SrMg2Ga (P4/nmm) by r2SCAN meta-GGA -> reflectivity (450 nm) 70 %, reflectivity (550 nm) 69 %, reflectivity (633 nm) 67 %, reflectivity (650 nm) 67 %
TiNb5C5 (C2/m, no. 12) by r2SCAN meta-GGA -> C46 0.4 GPa
C14H12F2O8Zn (C2/c, no. 15) by r2SCAN+rVV10 -> avg. Bader vol. (Zn) 10.7 Å^3, avg. Bader vol. (H) 3.7 Å^3, avg. Bader vol. (C) 9.1 Å^3, avg. Bader vol. (O) 16.1 Å^3, avg. Bader vol. (F) 16.0 Å^3
Na2BiSnBr8 (P2/m) by r2SCAN+rVV10 -> magnetic moment per atom 0.00 μ_B/atom
PtBi2S (R-3m, no. 166) by r2SCAN meta-GGA -> avg. Bader vol. (Pt) 24.8 Å^3, avg. Bader vol. (Bi) 23.1 Å^3, avg. Bader vol. (S) 25.1 Å^3
monoclinic KClO3 by r2SCAN meta-GGA -> compression modulus 19 GPa
Co3RuGa4 (Pmmm, no. 47) by r2SCAN meta-GGA -> worst-axis resistivity scaling figure of merit ρ0 × λ 24.5 ×10⁻¹⁶ Ω m²
Sc3Zr2N4 (R-3m) by r2SCAN meta-GGA -> number of interstitial electrons per formula unit 0.64